Si–O bond-breaking reaction in H₃PO₄-assisted aqueous hydrolysis of a low-k organosilicate, modeled by the Si(OSiH₃)(CH₃)₂-OSiH₃ cluster, 3 additional explicit H₂O, etchant at 1 mol L⁻¹, alternative pathway (associative) rather than the lowest found; ωB97M-V/C-PCM//B3LYP-D4 (remark: this method missed its lab check); Δ‡G at 25 °C (greatest increase from the reactants or any preceding local minimum): 121.6 kJ/mol
gaseous SeCl, name: selenium monochloride; ωB97M-V//ωB97X-D3(BJ) (remark: not checked against measurements); vertical IP: 9.42 eV; AIE: 9.33 eV; vertical EA: 2.25 eV; vertical detachment energy of the anion: 2.49 eV
otherwise clean Si(001)-2×1, with one Ga atom as the first atom's partner in its dimer, reaction H* + H* → H2(g) (recombinative desorption) at neighbouring atoms of two dimers in one row (Si-H and Si-H), 2.36 nm² cell; rev-vdW-DF2//r2SCAN+rVV10 (remark: r2SCAN+rVV10 missed its lab check on barriers; a bare dimer is flat rather than buckled in some state); barrier height: 1.98 eV; reverse barrier from the adsorbed products: 0.02 eV
gaseous HfF3(NMe2), name: (dimethylamido)trifluorohafnium; ωB97X-D3(BJ); r(Hf-F) (center to ligand): 1.923 Å; Hf-N internuclear distance: 2.001 Å; smallest F–Hf–F bond angle: 108 degrees; widest F–Hf–F angle: 113 degrees; θ(F–Hf–N): 108 degrees
the gas-phase dissociation GaMe(NHMe)⁺ → Ga(NHMe) + CH3⁺; ωB97M-V//ωB97X-D3(BJ) (remark: not checked against measurements); dissociation energy D_0: 4.69 eV
hcp-Ru asymmetric 70° (10 6̄ 4̄ 1)/(8 6̄ 2̄ 9̄) grain boundary with C impurities, lowest-energy configuration from the search, coverage 1.99 nm⁻²; RPBE (remark: not checked against measurements; the solute changed the boundary's structure; a lower structure may exist); E_seg relative to the most stable site in bulk Ru, averaged per solute atom (negative if bound): -1.38 eV
F-terminated m-ZrO₂(1̄11) (18.0 F nm⁻²), reaction Zr* + 4 F* + CH4(g) → Zr vacancy + ZrF3(CH3)(g) + HF(g) at a top Zr atom (originally bonded to already come out onto the surface, 6.4 Å from its site, and has 6 F), rebuilt surface structure, A_cell = 1.33 nm²; HSE06-D3(BJ)//r2SCAN+rVV10 (remark: r2SCAN+rVV10 missed its lab check on which materials etch; the surface has many rebuilt forms, and lower ones may exist; the surface is metastable, as it has a lower form); overall reaction energy per removed atom: 4.72 eV
gas-phase negative ion formation via e⁻ + CrOCl₂ → CrOCl + Cl⁻; r2SCAN-D4//ωB97X-D3(BJ) (remark: not checked against measurements); thermochemical onset at 0 K: 0.28 eV
gas-phase reaction AlCl3 + H2O → AlCl2(OH) + HCl; ωB97M(2)//PBE0-D3(BJ) (remark: not checked against measurements); ΔH_rxn at 298 K: 14.5 kJ/mol
an O vacancy near the interface of amorphous SiO2 on amorphous InGaZnO4 (model 2), 4.4 Å into the amorphous InGaZnO4 from interface 2, at a site bonded to 1 Ga + 1 In + 1 Zn; HSE (remark: one site in one model; the defect moves or rebonds away from this site); total spin magnetization in charge state +2: 0.00 Bohr magnetons; minimum cross-vacancy Ga-Zn distance, q = +2: 2.90 Å
wurtzite BeO (P6₃mc, no. 186), antimony-on-beryllium substitution (SbBe), defect charge of +1; GGA-PBEsol; separation between the antimony atom and each of its 3 nearest oxygen atoms: 2.02 Å; stretching force constant between antimony and each of its 3 nearest oxygen atoms: 15.2 eV/Å²; distance between Sb and its 4th closest O neighbour: 2.13 Å; spring constant along the line from antimony to the 4th closest oxygen atom: 7.5 eV/Å²
reaction Ir(C2H4)2(Cp)* + H* → Ir(C2H4)2* + CpH* on Si-terminated IrSi(011) (axes b < a < c); rev-vdW-DF2 (remark: this method missed its lab check; an adsorbed state has a lower form, perhaps behind a barrier; the path may rise further; only an estimate, as no saddle converged); activation energy E_a (reference: reactants adsorbed separately): 1.17 eV
α-quartz SiO₂ (P3₂21, no. 154), carbon interstitial defect (Cᵢ), charge +1, spin 1/2, about C1 symmetry, nucleus: O with 2 Si at 1.58 to 1.64 Å, 3.87 Å from the atom with the most spin; HSE (remark: a lower, rearranged state exists); ¹⁷O HFC principal value A_ii (lowest in magnitude): -6.87 MHz; oxygen-17 hyperfine interaction tensor eigenvalue with the middle absolute value: -7.07 MHz; ¹⁷O HFC principal value A_ii (greatest in magnitude): -21.0 MHz; core spin-polarisation contribution to A_iso(¹⁷O): 3.48 MHz
gas-phase dissociative ionization e⁻ + GaMe(NMe3) → GaMe⁺ + NMe3 + 2 e⁻; PBE0-D3(BJ)//ωB97X-D3(BJ) (remark: not checked against measurements); thermochemical onset at 0 K: 8.20 eV
gaseous TeO, name: tellurium monoxide; ωB97M-V//ωB97X-D3(BJ); Te(5p) character of the hole left by vertical ionisation: 71 %; O(2p) character of the hole left by vertical ionisation: 27 %; rms radius of the hole orbital for vertical ionization: 1.6 Å
GaAs (F-43m) with Ge on 3.7% of the As sites (8.1×10²⁰ cm⁻³), periodic array of neutral dopants, at the undoped r2SCAN lattice, no spin-orbit coupling; HSE06 on r2SCAN geometries (remark: not checked against measurements); free-hole count per dopant: 1; calculated undoped host band gap: 1.318 eV
free-standing α-Ga₂O₃(0001) slab (corundum, R3̄c) with 8 cation layers, orientation given in the axes of a 5.0 × 5.0 × 13.4 Å cell, both faces clean; r2SCAN+rVV10 (remark: not checked against measurements); interlayer spacing between cation layers 1 and 2 (numbered from the surface, averaged over both faces): 1.780 Å; interlayer spacing between cation layers 2 and 3 (numbered from the surface, averaged over both faces): 2.301 Å; interlayer spacing between cation layers 3 and 4 (numbered from the surface, averaged over both faces): 2.258 Å; interlayer spacing between cation layers 4 and 5 (numbered from the surface, averaged over both faces): 2.223 Å
Sb-doped ZnO (P63mc, 2.78% of Zn sites substituted, 1.2×10²¹ cm⁻³), periodic doping, neutral charge state, lattice vectors held at pristine r2SCAN values, 3m symmetry at the dopant, SOC off; TASK on r2SCAN geometries (remark: not checked against measurements; another form is close in energy, and other methods may prefer it); VBM shift upon doping, with host-core alignment: 0.052 eV; Bloch character retained by the valence band edge: 80 %; projection of the VBM state onto Sb: 0.0 %; conduction-band shift ΔE_c relative to the undoped crystal, aligned at the host cores: 0.318 eV; conduction-band-edge spectral weight after doping: 76 %; percentage contribution of antimony to the conduction band minimum (CBM): 7.5 %
amorphous InGaZnO₄ cooled from the melt at 270 K/ps, O atom (neighbours Ga at 1.86 Å (which has 4 O), Zn at 1.96 Å (4 O), In at 2.31 Å (6 O), In at 2.35 Å (5 O)), melt-quench model no. 3, without defects, 1 eV smearing, energy calibration from the experimental ZnO peak position; r2SCAN with a full core hole (remark: such values missed their lab check; a learned potential made the glass); oxygen K-edge photoabsorption onset (defined by σ reaching 0.25 Mb): 532.23 eV; centre of gravity of the oxygen K-edge X-ray absorption spectrum over 528–548 eV: 538.28 eV; E_peak (O K-edge XAS, peak 1 of 3): 535.5 eV; photon energy of O K-edge absorption peak 2 of 3: 541.7 eV; O K-edge XANES peak position (peak 3 of 3): 546.0 eV
freestanding Hf₀.₅Zr₀.₅O₂ membrane with (011) faces and 8 cation layers, derived from the polar oIII polymorph (Pca2_1), P_s along c, interleaved Hf and Zr atomic layers, H⁺(ads) on the negative surface and OH⁻(ads) on the positive, 1 each per 37 Å² cell; LDA on r2SCAN+rVV10 geometries (remark: not checked against measurements; rough, as the bare film leaves this phase); reaction energy relative to the bare film per pair of charges added to the surfaces, with uptake of H₂O (negative if favorable): -1.315 eV
the reaction CH2CHC(O)CHCHCCH* + O* → CHCHC(O)CHCHCCH* + OH* on Mo(110); RPBE//rev-vdW-DF2 (remark: not checked against measurements); ΔE_rxn (species adsorbed separately): 0.53 eV
bcc Mo(110) / L12 Al3Li(111) junction, lowest layer listed first, 12 and 3 surface cells matched, strain within 2.5%, close-packed rows parallel; r²SCAN (remark: an idealized interface); interlayer spacing between the lower Mo and the upper Al₃Li: 2.18 Å; nearest-neighbour Mo–Li distance from the lower Mo to the upper Al₃Li: 2.69 Å; nearest-neighbour Mo–Al distance from the lower Mo to the upper Al₃Li: 2.61 Å
gaseous MoMeCl, name: chloro(methyl)molybdenum; ωB97M-V//ωB97X-D3(BJ); Mo(4d) character of the hole left by vertical ionisation: 54 %; Mo(5s) character of the hole left by vertical ionisation: 31 %; Cl(3p) character of the hole left by vertical ionisation: 7 %; rms radius of the hole orbital for vertical ionization: 1.6 Å
Ir(PF₃)(a) → Ir(a) + PF₃(a) on the (111) face of iridium; harmonic transition-state theory on optB88-vdW//rev-vdW-DF2 (remark: the same calculation in rev-vdW-DF2 missed its lab check on barriers); log₁₀ of the forward rate constant k_f (s⁻¹) at 200 °C: 6.3; log₁₀ of the forward rate constant k_f (s⁻¹) at 300 °C: 7.3; log₁₀ of the forward rate constant k_f (s⁻¹) at 400 °C: 8.1; log10 of the reverse rate coefficient in s⁻¹ per surface site at 300 °C, for unit coverages of the reacting species: 7.4
amorphous indium-gallium oxide (3:1 In:Ga), O atom (neighbours Ga at 1.83 Å (which has 4 O), In at 2.09 Å (5 O), In at 2.15 Å (5 O); 3.02 Å from the defect) at an O vacancy (charge 0; the missing O was bonded to 3 In and 1 Ga; nearest metals Ga at 1.5 Å, In at 1.8 Å, In at 2.4 Å, In at 3.3 Å and Ga at 3.3 Å); HSE06 ΔSCF on r2SCAN geometries (remark: not checked against measurements; a learned potential made the glass); E_B(O 1s) − ⟨E_B(O 1s, defect-free film)⟩: -0.26 eV
gas-phase dissociative electron attachment e⁻ + SiI(OMe) → Si(OMe) + I⁻; r2SCAN-D4//ωB97X-D3(BJ) (remark: not checked against measurements); thermochemical onset at 0 K: 0.16 eV
gaseous RhClBr2, name: dibromochlororhodium; ωB97X-D3(BJ) (remark: a ground state's spin is unsure); ZPVE: 0.081 eV
the gas-phase dissociation Nb(NtBu)Br3⁺ → NbBr3⁺ + NtBu; ωB97M-V//ωB97X-D3(BJ) (remark: not checked against measurements); dissociation energy D_0: 4.12 eV
a-HfO₂ (6.7 OH/nm²), thiophene adsorbed, 1.19 nm² surface unit cell; HSE06-D3(BJ)//r2SCAN+rVV10 (remark: not checked against measurements; one patch of a glass that a learned potential made); adsorption energy for molecular (undissociated) adsorption, negative if favourable: -0.97 eV
Ru(tmm)(CO)3 adsorbed on Ru/Si-terminated CsCl-type RuSi(110) precovered with 2.4 tmm per nm², 1.7 nm² cell, tmm: trimethylenemethane; r2SCAN+rVV10//rev-vdW-DF2 (remark: the same calculation in rev-vdW-DF2 missed its lab check on clean surfaces); adsorption energy E_ads (negative = bound): -0.64 eV; adsorption energy difference from the bare surface (positive if weaker): -0.01 eV
gaseous Si(iPr)F2, name: difluoro(isopropyl)silicon; ωB97X-D3(BJ); ZPVE: 2.722 eV
gas-phase dissociation Pt(acac)2⁻ → Pt(acac) + acac⁻, acac: acetylacetonato; ωB97M-V//ωB97X-D3(BJ) (remark: not checked against measurements); dissociation energy D_0: 2.05 eV